{"compound": "HfO2/SiO2/Si0.75Ge0.25(001) (channel strained to Si)", "system": "Si vacancy (charge -1; spin moment 1 μB; 7.3 Å into the Si0.75Ge0.25 from the Si0.75Ge0.25/SiO2 interface at the channel's upper face; nearest its centre are Ge at 2.0 Å, Ge at 2.0 Å and Si at 2.0 Å) in a stack", "method": "PBEsol on HSE06 geometries", "remark": "atoms' shifts narrowly missed their lab check; one small model of the interface; the alloy is an ordered stand-in", "initial-state Ge 2p binding-energy shift caused by the defect (one atom 2.0 Å from the defect's centre, the lower in value of 2 sorts there) [eV]": -0.62, "initial-state Ge 2p binding-energy shift caused by the defect (one atom 2.0 Å from the defect's centre, the higher in value of 2 sorts there) [eV]": -0.07, "initial-state Si 2p binding-energy shift caused by the defect (one atom 2.0 Å from the defect's centre) [eV]": 0.24, "initial-state Si 2p binding-energy shift caused by the defect (one atom 2.2 Å from the defect's centre) [eV]": -0.26, "initial-state Ge 2p binding-energy shift caused by the defect (one atom 3.5 Å from the defect's centre) [eV]": -0.02, "initial-state Ge 2p binding-energy shift caused by the defect (one atom 3.6 Å from the defect's centre) [eV]": -0.07}